Simulation summary

compound & space group & functional & mean atomic volume [A^3/atom] \\
\hline
Ag2Ba2SbAs & No. 187 & r²SCAN+rVV10 & 29.3 \\